First-principles data

r²SCAN gives tetragonal Mn₂NiGa a per-atom electron population of the occupied Mn(3d) states of 5.6, a centroid of the occupied Mn 3d PDOS (E_F = 0) of -3.27 eV, a per-atom electron population of the occupied Ni(3d) states of 8.9, a centroid of the occupied Ni 3d PDOS (E_F = 0) of -2.24 eV, a per-atom electron population of the occupied Ga(4s) states of 1.3 and a centroid of the occupied Ga 4s PDOS (E_F = 0) of -7.58 eV.
r²SCAN predicts that Sr2Bi2Ti2OF2 (I4/mmm) has a per-atom electron population of the occupied Bi(6s) states of 1.8, a centroid of the occupied Bi 6s PDOS (E_F = 0) of -11.23 eV, a per-atom electron population of the occupied Bi(6p) states of 4.2, a centroid of the occupied Bi 6p PDOS (E_F = 0) of -2.59 eV, a per-atom electron population of the occupied Ti(3d) states of 2.7 and a centroid of the occupied Ti 3d PDOS (E_F = 0) of -2.39 eV.
r²SCAN gives LiMoO₂(PO₄) (P2₁/c) a per-atom electron population of the occupied Mo(4d) states of 3.4, an occupied Mo 4d band center relative to the valence band maximum of -4.11 eV, a per-atom electron population of the occupied P(3p) states of 1.0, an occupied P 3p band center relative to the valence band maximum of -5.12 eV, a per-atom electron population of the occupied O(2p) states of 4.9 and an occupied O 2p band center relative to the valence band maximum of -2.61 eV.
r²SCAN predicts that Ba₂SrIn₂ (P3̄m1) has a per-atom electron population of the occupied Ba(5p) states of 6.0, a centroid of the occupied Ba 5p PDOS (E_F = 0) of -14.54 eV, a per-atom electron population of the occupied In(5s) states of 1.7, a centroid of the occupied In 5s PDOS (E_F = 0) of -5.20 eV, a per-atom electron population of the occupied In(5p) states of 2.9 and a centroid of the occupied In 5p PDOS (E_F = 0) of -1.19 eV.
r²SCAN predicts that Ir₃In₂S₂ (R3̄m) has a per-atom electron population of the occupied S(3p) states of 4.3 and a centroid of the occupied S 3p PDOS (E_F = 0) of -4.76 eV.
r2SCAN+rVV10 predicts that CsLiCdBr₄ (P2₁/m) has a per-atom electron population of the occupied Cs(5p) states of 6.0, an occupied Cs 5p band center relative to the valence band maximum of -6.80 eV, a per-atom electron population of the occupied Cd(4d) states of 10, an occupied Cd 4d band center relative to the valence band maximum of -7.25 eV, a per-atom electron population of the occupied Br(4p) states of 5.7 and an occupied Br 4p band center relative to the valence band maximum of -1.32 eV.
r²SCAN gives Ag4Au4In (I4/mmm) a per-atom electron population of the occupied Ag(4d) states of 9.9, a centroid of the occupied Ag 4d PDOS (E_F = 0) of -4.74 eV, a per-atom electron population of the occupied Au(5d) states of 9.7, a centroid of the occupied Au 5d PDOS (E_F = 0) of -4.51 eV, a per-atom electron population of the occupied In(5s) states of 1.4 and a centroid of the occupied In 5s PDOS (E_F = 0) of -5.98 eV.
r²SCAN predicts that hexagonal LiBH₄ has a per-atom electron population of the occupied B(2p) states of 2.9, an occupied B 2p band center relative to the valence band maximum of -0.84 eV, a per-atom electron population of the occupied H(1s) states of 1.0 and an occupied H 1s band center relative to the valence band maximum of -2.16 eV.
r2SCAN+rVV10 gives C₄H₈AgFN₈ (P1̄) a per-atom electron population of the occupied H(1s) states of 0.5, an occupied H 1s band center relative to the valence band maximum of -7.92 eV, a per-atom electron population of the occupied F(2p) states of 5.7 and an occupied F 2p band center relative to the valence band maximum of -2.76 eV.
r²SCAN gives CoTa₄S₈ (P6₃/mmc) a per-atom electron population of the occupied Co(3d) states of 7.6, a centroid of the occupied Co 3d PDOS (E_F = 0) of -2.29 eV, a per-atom electron population of the occupied Ta(5d) states of 3.9, a per-atom electron population of the occupied S(3p) states of 4.5 and a centroid of the occupied S 3p PDOS (E_F = 0) of -3.91 eV.
r²SCAN predicts that ErNiGe₃ (Cmmm) has a per-atom electron population of the occupied Ge(4p) states of 2.8 and a centroid of the occupied Ge 4p PDOS (E_F = 0) of -3.87 eV.
r²SCAN gives YPt₄Ag (F4̄3m) a per-atom electron population of the occupied Y(4d) states of 2.1, a centroid of the occupied Y 4d PDOS (E_F = 0) of -2.93 eV, a per-atom electron population of the occupied Pt(5d) states of 9.0, a centroid of the occupied Pt 5d PDOS (E_F = 0) of -3.29 eV, a per-atom electron population of the occupied Ag(4d) states of 9.8 and a centroid of the occupied Ag 4d PDOS (E_F = 0) of -4.27 eV.
r²SCAN predicts that Pd₆Cu₃Ag₂ (R3̄m) has a per-atom electron population of the occupied Pd(4d) states of 9.4, a centroid of the occupied Pd 4d PDOS (E_F = 0) of -2.46 eV, a per-atom electron population of the occupied Cu(3d) states of 9.8, a centroid of the occupied Cu 3d PDOS (E_F = 0) of -2.12 eV, a per-atom electron population of the occupied Ag(4d) states of 9.9 and a centroid of the occupied Ag 4d PDOS (E_F = 0) of -4.47 eV.
r²SCAN predicts that La₂GaGe₃ (Fmmm) has a per-atom electron population of the occupied La(5d) states of 2.1, a centroid of the occupied La 5d PDOS (E_F = 0) of -2.36 eV, a per-atom electron population of the occupied La(4f) states of 0.2, a centroid of the occupied La 4f PDOS (E_F = 0) of -1.53 eV, a per-atom electron population of the occupied Ga(4s) states of 1.0 and a centroid of the occupied Ga 4s PDOS (E_F = 0) of -7.19 eV.
r2SCAN+rVV10 predicts that CsRbTl₂Te₂ (P3̄m1) has a per-atom electron population of the occupied Cs(5p) states of 5.9, an occupied Cs 5p band center relative to the valence band maximum of -9.26 eV, a per-atom electron population of the occupied Rb(4p) states of 6.0, an occupied Rb 4p band center relative to the valence band maximum of -12.03 eV, a per-atom electron population of the occupied Tl(6s) states of 1.9 and an occupied Tl 6s band center relative to the valence band maximum of -5.33 eV.
r²SCAN predicts that RbBiIF₃ (C2/m) has a per-atom electron population of the occupied I(5p) states of 5.5, an occupied I 5p band center relative to the valence band maximum of -0.87 eV, a per-atom electron population of the occupied F(2p) states of 5.6 and an occupied F 2p band center relative to the valence band maximum of -4.00 eV.
r2SCAN+rVV10 predicts that BaSr₂MgI₈ (P2/m) has a per-atom electron population of the occupied Ba(5p) states of 6.0, an occupied Ba 5p band center relative to the valence band maximum of -12.30 eV, a per-atom electron population of the occupied I(5p) states of 5.7 and an occupied I 5p band center relative to the valence band maximum of -1.26 eV.
r2SCAN+rVV10 gives C18H16N14O2Zn (P-1) a per-atom electron population of the occupied Zn(3d) states of 10, an occupied Zn 3d band center relative to the valence band maximum of -4.31 eV, a per-atom electron population of the occupied C(2p) states of 2.7, an occupied C 2p band center relative to the valence band maximum of -5.01 eV, a per-atom electron population of the occupied O(2p) states of 5.1 and an occupied O 2p band center relative to the valence band maximum of -4.13 eV.
r²SCAN gives Pd₃InAl (P2₁/m) a per-atom electron population of the occupied Pd(4d) states of 9.4, a centroid of the occupied Pd 4d PDOS (E_F = 0) of -3.21 eV, a per-atom electron population of the occupied In(5s) states of 1.1, a centroid of the occupied In 5s PDOS (E_F = 0) of -5.96 eV, a per-atom electron population of the occupied In(5p) states of 1.9 and a centroid of the occupied In 5p PDOS (E_F = 0) of -3.54 eV.
r²SCAN gives Y2Ni3PdGe4 (P-4m2) a per-atom electron population of the occupied Y(4d) states of 2.1, a centroid of the occupied Y 4d PDOS (E_F = 0) of -2.78 eV, a per-atom electron population of the occupied Ni(3d) states of 8.9, a centroid of the occupied Ni 3d PDOS (E_F = 0) of -2.21 eV, a per-atom electron population of the occupied Pd(4d) states of 9.2 and a centroid of the occupied Pd 4d PDOS (E_F = 0) of -3.85 eV.
r²SCAN gives MgTi₂O₅ (Cmcm) a per-atom electron population of the occupied Ti(3d) states of 2.0, an occupied Ti 3d band center relative to the valence band maximum of -2.80 eV, a per-atom electron population of the occupied O(2p) states of 5.0 and an occupied O 2p band center relative to the valence band maximum of -2.20 eV.
r2SCAN+rVV10 gives OsNF₃ (Cmcm) a per-atom electron population of the occupied Os(5d) states of 5.2, an occupied Os 5d band center relative to the valence band maximum of -5.15 eV, a per-atom electron population of the occupied N(2p) states of 3.6, an occupied N 2p band center relative to the valence band maximum of -5.14 eV, a per-atom electron population of the occupied F(2p) states of 5.5 and an occupied F 2p band center relative to the valence band maximum of -4.48 eV.
r2SCAN+rVV10 gives Y₂NICl₂ (C2/m) a per-atom electron population of the occupied Y(4d) states of 1.6, an occupied Y 4d band center relative to the valence band maximum of -2.51 eV, a per-atom electron population of the occupied N(2p) states of 4.1, an occupied N 2p band center relative to the valence band maximum of -1.02 eV, a per-atom electron population of the occupied I(5p) states of 5.3 and an occupied I 5p band center relative to the valence band maximum of -1.76 eV.
r2SCAN+U predicts that K₃Np₂O₇ (P1̄) has a per-atom electron population of the occupied O(2p) states of 4.6 and an occupied O 2p band center relative to the valence band maximum of -2.90 eV.
r²SCAN gives CsRb₂KV₂O₇ (C2/m) a per-atom electron population of the occupied Cs(5p) states of 5.9, an occupied Cs 5p band center relative to the valence band maximum of -6.40 eV, a per-atom electron population of the occupied Rb(4p) states of 6.0, an occupied Rb 4p band center relative to the valence band maximum of -9.09 eV, a per-atom electron population of the occupied K(3p) states of 6.0 and an occupied K 3p band center relative to the valence band maximum of -11.81 eV.
r2SCAN+rVV10 gives Sr₂Sn₃Bi₃ (P6̄2m) a per-atom electron population of the occupied Sn(5s) states of 1.7, a centroid of the occupied Sn 5s PDOS (E_F = 0) of -6.74 eV, a per-atom electron population of the occupied Sn(5p) states of 2.4, a per-atom electron population of the occupied Bi(6s) states of 1.8, a centroid of the occupied Bi 6s PDOS (E_F = 0) of -10.66 eV and a per-atom electron population of the occupied Bi(6p) states of 3.8.
r2SCAN+rVV10 predicts that C₈H₁₀Br₂N₆O₂Zn (P1̄) has a per-atom electron population of the occupied Zn(3d) states of 10, an occupied Zn 3d band center relative to the valence band maximum of -5.14 eV, a per-atom electron population of the occupied C(2p) states of 2.4, an occupied C 2p band center relative to the valence band maximum of -5.77 eV, a per-atom electron population of the occupied O(2p) states of 4.7 and an occupied O 2p band center relative to the valence band maximum of -3.01 eV.
r²SCAN predicts that Ca₈Cu₂Zn (Cm) has a per-atom electron population of the occupied Cu(3d) states of 9.9, a centroid of the occupied Cu 3d PDOS (E_F = 0) of -2.94 eV, a per-atom electron population of the occupied Zn(3d) states of 10 and a centroid of the occupied Zn 3d PDOS (E_F = 0) of -7.14 eV.
r²SCAN gives K2ReO4 (C2/m) a per-atom electron population of the occupied K(3p) states of 6.0, an occupied K 3p band center relative to the valence band maximum of -14.27 eV, a per-atom electron population of the occupied Re(5d) states of 4.1, an occupied Re 5d band center relative to the valence band maximum of -6.73 eV, a per-atom electron population of the occupied O(2p) states of 4.9 and an occupied O 2p band center relative to the valence band maximum of -5.00 eV.
r²SCAN predicts that CoAlAm₃S₇ (P6₃) has a per-atom electron population of the occupied S(3p) states of 4.6 and a centroid of the occupied S 3p PDOS (E_F = 0) of -3.21 eV.
r²SCAN predicts that CaLa₄Ga₅ (P4/mmm) has a per-atom electron population of the occupied Ga(4p) states of 2.0 and a centroid of the occupied Ga 4p PDOS (E_F = 0) of -1.46 eV.
r2SCAN+rVV10 gives C₁₇H₁₀Br₂O₄S (P1̄) a per-atom electron population of the occupied S(3p) states of 1.7, an occupied S 3p band center relative to the valence band maximum of -7.00 eV, a per-atom electron population of the occupied Br(4p) states of 5.0 and an occupied Br 4p band center relative to the valence band maximum of -2.19 eV.